crystal; symmetry; system; theory; remark; result; measured
cubic HfAuAl; F-43m; -; DFT (LDA); -; computed minimum vertical band gap 0.661 eV; -
monoclinic GaAl3N4; Pm; -; PET-OMAD-S (machine-learned potential); -; θ_D from elastic constants 785.3 K; -
tetragonal RuO2 (ruthenium dioxide); P42/mnm; (001) in-plane biaxial strain of -1.5%; GFN1-xTB (tight binding); -; "ΔE vs. the undeformed cell 4.018 meV/atom; average in-plane stress (tensile positive) -4.734 GPa"; -
monoclinic Ge2S3Te; Pm; in the unit cell of Hf2S3Te; r2SCAN+D3(BJ); without LO-TO splitting; ω_max(Γ) 320 1/cm; -
hexagonal Cu3Si (tricopper silicide); P63/mmc; -; r2SCAN-L; -; E_form 0.00 eV atom⁻¹; Cu3Si (phase not stated): formation enthalpy = -13.6 kJ/mol
NbTi2Ru; P4/mmm; -; r2SCAN+rVV10; -; "DOS within ~0.2 eV of E_F 0.828 states/eV per atom; mean Fermi velocity ⟨v_F⟩ 3.952 10⁵ m/s"; -
monoclinic SrBiBS4; C2/m; -; DFT-PBEsol; -; "orientationally averaged effective hole mass (harmonic average) 0.579 mₑ; highest Gamma-point phonon wavenumber of the calculated cell 893.3 1/cm"; -
rhombohedral Cd4Zn3S6Se; R3m; -; r2SCAN0; -; computed E_g 2.70 eV; -
MoSi2-type Ti2Pd; -; (110) in-plane biaxial strain of +1.5%; DFT (LDA); -; "DOS within ~0.2 eV of E_F 0.632 states/eV per atom; mean Fermi velocity ⟨v_F⟩ 4.082 10⁵ m/s; ΔE vs. the undeformed cell 5.776 meV/atom; average in-plane stress (tensile positive) 3.806 GPa"; -
monoclinic Cd2Sb2O7 (cadmium pyroantimonate); C2/m; -; DFT-HSE06; -; conduction-band effective mass 0.29 mₑ; -
Cs4ZnSb2; R-3m; -; DFT-HSE06; -; "calculated density 3.685 g/cm³; mean NN distance 3.304 Å; lattice constant a 6.563 Å; average first-shell bond length around the Cs site 3.981 Å"; -
trigonal C3Ge2Si; P3m1; -; r2SCAN+rVV10; -; cell volume per atom 11.3 Å^3/atom; -